Simulation summary

Formula & System & Functional & Remark & Result \\
\hline
amorphous Ga-Zn oxide (Ga:Zn = 1:5) & Zn atom (bonded to 5 O at 1.96 to 2.37 Å), defect-free, quenched sample 3 & r2SCAN & such values missed their lab check; a learned potential made the glass & ⁶⁷Zn quadrupolar coupling constant C_Q -10.4 MHz; η (EFG) 0.46 \\
amorphous oxide with a metal composition of In:Ga:Zn = 2:1:2 & Zn atom (bonded to 4 O; 3.61 Å from the defect) at an O vacancy (charge +2; the missing O was bonded to 3 In and 1 Zn; nearest metals Zn at 2.0 Å, In at 2.2 Å, In at 2.6 Å, Zn at 2.8 Å and In at 3.2 Å) & HSE06 on r2SCAN geometries & such values missed their lab check; a learned potential made the glass & ⁶⁷Zn quadrupolar coupling constant C_Q -16.6 MHz \\
amorphous In-Zn mixed oxide with a molar In-to-Zn ratio of 1:5 & Zn atom (bonded to 4 O; 3.83 Å from the defect) at interstitial H (charge +1; as a hydroxyl; nearest metals Zn at 2.3 Å, Zn at 2.4 Å, Zn at 2.5 Å, Zn at 2.6 Å and Zn at 3.1 Å) & HSE06 on r2SCAN geometries & such values missed their lab check; a learned potential made the glass & ⁶⁷Zn quadrupolar coupling constant C_Q 24.6 MHz \\
low-density amorphous InGaZnO$_{4}$ (4.75 g/cm³) & Zn atom (bonded to 4 O; 3.42 Å from the defect) at an O vacancy holding one H (charge -1; as H on metal; the missing O was bonded to 2 In, 1 Ga and 1 Zn; nearest metals In at 1.7 Å, Ga at 2.0 Å, In at 2.4 Å, Zn at 2.7 Å and Zn at 3.4 Å) & r2SCAN & such values missed their lab check; a learned potential made the glass; it may ionize in a larger cell; metals trap two of the electrons, and in HSE06 such forms are almost never as stable as charge +1 & ⁶⁷Zn quadrupolar coupling constant C_Q -29.3 MHz; η (EFG) 0.64 \\
amorphous Ga-Zn mixed oxide with a molar Ga-to-Zn ratio of 1:2 & Zn atom (bonded to 4 O at 1.94 to 2.03 Å) (the lower in coupling of 2 such), quenched structure 5, no defects & HSE06 on r2SCAN geometries & such values missed their lab check; a learned potential made the glass & ⁶⁷Zn quadrupolar coupling constant C_Q 18.3 MHz \\
amorphous In-Ga-Zn oxide (In:Ga:Zn = 1:3:2) & Zn atom (bonded to 3 O; to 4 O without the defect; 1.78 Å from the defect) at an O vacancy (charge 0; the missing O was bonded to 1 In, 1 Ga and 2 Zn; nearest metals In at 1.5 Å, Zn at 1.8 Å, Ga at 2.0 Å, Zn at 2.5 Å and Ga at 3.6 Å) & HSE06 on r2SCAN geometries & such values missed their lab check; a learned potential made the glass & ⁶⁷Zn quadrupolar coupling constant C_Q -13.6 MHz \\
amorphous In-Ga-Zn oxide (In:Ga:Zn = 2:1:3) & Zn atom (bonded to 4 O at 1.88 to 2.14 Å), defect-free, quenched sample 3 & HSE06 on r2SCAN geometries & such values missed their lab check; a learned potential made the glass & ⁶⁷Zn quadrupolar coupling constant C_Q -30.4 MHz \\
amorphous Ga-Zn mixed oxide with a molar Ga-to-Zn ratio of 2:1 & Zn atom (bonded to 5 O; 2.07 Å from the defect) at an O vacancy with one H 3.6 Å away (charge -1; as H on metal; the missing O was bonded to 2 Ga and 1 Zn; the metals nearest to the vacant site are Ga at 1.5 Å, Ga at 1.6 Å, Zn at 2.1 Å, Ga at 3.2 Å and Ga at 3.2 Å) & LAK on r2SCAN geometries & such values missed their lab check; a learned potential made the glass; metals trap two of the electrons; includes a lasting rearrangement of the glass & ⁶⁷Zn quadrupolar coupling constant C_Q -11.4 MHz \\